Within HSE06+D3, MgBrAt in C2/m is found to have a computed smallest valence-to-conduction band gap at the same k-point of 3.575 eV.
Within HSE, orthorhombic AgF5Mg2 in Cmcm is found to have a computed band-gap energy of 4.33 eV.
Within r2SCAN-L, a Cu dopant on an Au site (CuAu) in hexagonal Ag3Al2Au3 in P-62m (sublattice concentration 1/9) (remark: doubtful: it includes the strain energy of another functional's geometry) is found to have an energy of substitution of 0.36 eV.
Within rev-vdW-DF2, monoclinic H3LiOS in C2/m (remark: doubtful: the cell and its end members may not have kept one structure) is found to have an E_mix (ref. LiH3O2 and LiH3S2, both C2/m) of 72.41 meV per atom.